Computed values

crystal & space group & case & method & remark & result \\
\hline
InAlP2 & P3m1 & Pb substituting for Al, 1 in 9 & HSE03 & doubtful & net spin magnetization integrated over the cell 1 μB \\
Cu1 Sc1 Si1 & P31m & neutral Cu-on-Sc antisite defect (CuSc), 27-atom cell & DFT-PBEsol & - & DOS within ~0.4 eV of E_F 0.331 states/eV per atom \\